Computed values

Compound, Space group, Case, Method, Remark, Result, experiment
CoCuPt, Imm2, -, LDA (VWN), "doubtful: the average over energy may be far from the value at the Fermi level itself, and can even change the other way", density of states within about 0.4 eV of the Fermi level 1.034 states/eV per atom, -
CPbSiSn, Pm, 4/4 superlattice, r2SCAN+D3(BJ), -, density of states within about 0.4 eV of the Fermi level 0.160 states/eV per atom, -
Ge₄NiPdPt₂, P2₁, 2/2 superlattice, optB88-vdW, -, density of states within about 0.4 eV of the Fermi level 0.364 states/eV per atom, -
ZrWN2, P-6m2, -, GGA-PBEsol, -, density of states within about 0.4 eV of the Fermi level 0.399 states/eV per atom, -
CuNiRu₄, P-3m1, 1/1 superlattice, revPBE, -, density of states within about 0.4 eV of the Fermi level 1.178 states/eV per atom, -
CNNb₂, P-6m2, 3/3 superlattice, r²SCAN, -, density of states within about 0.4 eV of the Fermi level 0.458 states/eV per atom, -
As₂BaNiPd, P2₁/m, 1/1 superlattice, r²SCAN, -, density of states within about 0.4 eV of the Fermi level 0.616 states/eV per atom, -
S₈Sn₂WZr, C2/m, -, GGA-PBEsol, -, density of states within about 0.4 eV of the Fermi level 0.383 states/eV per atom, -
FeNiPdPt, P4/mmm, 1/1 superlattice, r²SCAN, -, density of states within about 0.4 eV of the Fermi level 0.592 states/eV per atom; spin polarisation near the Fermi level -47.28 %; largest spin moment on one atom 3.540 μB, -
NbRu₄Sc₂Ta, P4/mmm, 1/1 superlattice, GGA-PBEsol, -, density of states within about 0.4 eV of the Fermi level 0.260 states/eV per atom; shear modulus (Hill average) 104.1 GPa; Young's modulus (Hill average) 269.6 GPa; Poisson's ratio (Hill average) 0.295; longitudinal speed of sound in a polycrystal 5.905 km/s; transverse speed of sound in a polycrystal 3.186 km/s, -
CuNiInSb, P21, 2 + 2 superlattice, DFT-LDA, -, density of states within about 0.4 eV of the Fermi level 0.367 states/eV per atom, -
CuFePt₂, P4/mmm, -, GGA-PBEsol, not the ground state, density of states within about 0.4 eV of the Fermi level 0.762 states/eV per atom; spin polarisation near the Fermi level -52.90 %; largest spin moment on one atom 3.253 μB, -
Re3Ir, I4/mmm, -, GGA-PBE, -, density of states within about 0.4 eV of the Fermi level 0.771 states/eV per atom, -
MoN₄Nb₂Ti, P-3m1, 2/2 superlattice, GGA-PBE, -, density of states within about 0.4 eV of the Fermi level 0.499 states/eV per atom, -
Cu, -, -, r²SCAN, -, density of states within about 0.4 eV of the Fermi level 0.282 states/eV per atom, -
CoPd, P-6m2, 1/1 superlattice, GGA-PBE, -, density of states within about 0.4 eV of the Fermi level 1.144 states/eV per atom; spin polarisation near the Fermi level -72.84 %; largest spin moment on one atom 1.976 μB, "CoPd (phase not stated): ordered moment 1.97 μB (for Co, neutron diffraction)"